{"compound": "Cd2SeTe", "space_group": "F-43m", "method": "revTPSS", "remark": "doubtful: it includes the strain energy of another functional's geometry", "ΔE vs. R3m order [meV per atom]": 0.105}
{"compound": "Y3Sc4N7", "space_group": "R-3m", "system": "R-3m configuration, 43% heteroatomic pairs", "method": "DFT-PBE", "remark": "doubtful: it includes the strain energy of another functional's geometry", "ΔE vs. R3m order [meV per atom]": -1.334}
{"compound": "Al2PAs", "space_group": "F-43m", "method": "revPBE", "ΔE vs. R3m order [meV per atom]": 0.000}
{"compound": "Zn2SSe", "space_group": "F-43m", "method": "DFT-PBEsol", "ΔE vs. R3m order [meV per atom]": 0.044}
{"compound": "Ge4SeS3", "space_group": "Pm", "method": "DFT-PBE", "ΔE vs. R3m order [meV per atom]": -0.825}
{"compound": "GaAlAs2", "space_group": "Ima2", "method": "DFT-PBE", "ΔE vs. R3m order [meV per atom]": 0.323}
{"compound": "GaAl3As3Sb", "space_group": "Ima2", "method": "DFT-HSE06", "remark": "doubtful: it includes the strain energy of another functional's geometry", "ΔE vs. R3m order [meV per atom]": 2.930}
{"compound": "Cs2CdSeSO6", "space_group": "R-3m", "system": "R-3m configuration, 100% heteroatomic pairs", "method": "MACE-MPA-0+D3(BJ) (machine-learned potential)", "ΔE vs. R3m order [meV per atom]": 0.327}
{"compound": "Li2GaAlGe2", "space_group": "F-43m", "method": "DFT-PBE", "ΔE vs. R3m order [meV per atom]": -0.042}
{"compound": "Al2SbP", "space_group": "R3m", "system": "Pm configuration, 50% heteroatomic pairs", "method": "MACE-MPA-0 (machine-learned potential)", "ΔE vs. R3m order [meV per atom]": 0.000}
{"compound": "Al2CO", "space_group": "P-4m2", "method": "HSEsol", "remark": "doubtful: it includes the strain energy of another functional's geometry", "ΔE vs. R3m order [meV per atom]": -189.6}
{"compound": "In2PAs", "space_group": "Ima2", "method": "PBE+rVV10L", "remark": "doubtful: it includes the strain energy of another functional's geometry", "ΔE vs. R3m order [meV per atom]": -0.675}
{"compound": "CaMgOS", "space_group": "Pm", "system": "Pm configuration, 67% heteroatomic pairs", "method": "MACE-MPA-0+D3(BJ) (machine-learned potential)", "remark": "doubtful: the cells may differ in a second way, such as a distortion that only some of them made, so their differences needn't come from the stated change", "ΔE vs. R3m order [meV per atom]": 30.45}
{"compound": "SbAs", "space_group": "C2", "method": "MACE-MPA-0 (machine-learned potential)", "remark": "doubtful: it relaxed to a cell whose proportions differ from the given one's by over 8%", "ΔE vs. R3m order [meV per atom]": 37.13}
{"compound": "Sc4In3N7", "space_group": "R-3m", "system": "R-3m configuration, 29% heteroatomic pairs", "method": "PW91", "remark": "doubtful: it includes the strain energy of another functional's geometry", "ΔE vs. R3m order [meV per atom]": 0.550}
{"compound": "Cs2ZnSeSO6", "space_group": "R-3m", "system": "R-3m order with 0% unlike pairs", "method": "MACE-MPA-0 (machine-learned potential)", "ΔE vs. R3m order [meV per atom]": 2.595}
{"compound": "Mg4Zn3O7", "space_group": "R-3m", "system": "R-3m configuration, 29% heteroatomic pairs", "method": "rigid-ion Morse (force field)", "ΔE vs. R3m order [meV per atom]": -0.001}
{"compound": "Al2NP", "space_group": "R3m", "system": "Pm configuration, 50% heteroatomic pairs", "method": "PET-OMat-S (machine-learned potential)", "ΔE vs. R3m order [meV per atom]": -0.530}
{"compound": "CuPt-ordered Ga2AsSb", "system": "Pm configuration, 50% heteroatomic pairs", "method": "revPBE+D3(BJ)", "remark": "doubtful: it includes the strain energy of another functional's geometry", "ΔE vs. R3m order [meV per atom]": -0.103}
{"compound": "B2NP", "space_group": "P-4m2", "system": "Pm configuration, 67% heteroatomic pairs", "method": "revPBE", "remark": "doubtful: it includes the strain energy of another functional's geometry", "ΔE vs. R3m order [meV per atom]": -23.52}
{"compound": "Sr2SeSO2", "space_group": "Cc", "method": "SevenNet-0 (machine-learned potential)", "remark": "doubtful: the cells may differ in a second way, such as a distortion that only some of them made, so their differences needn't come from the stated change", "ΔE vs. R3m order [meV per atom]": -4.906}
{"compound": "CuAu-ordered Ga2PAs", "method": "GFN1-xTB (tight binding)", "ΔE vs. R3m order [meV per atom]": -3.199}
{"compound": "K3RbSeTe4", "space_group": "Imm2", "method": "DFT-PBE", "ΔE vs. R3m order [meV per atom]": -0.354}
{"compound": "CdHgS2", "space_group": "P-4m2", "method": "Stillinger-Weber (force field)", "ΔE vs. R3m order [meV per atom]": -0.024}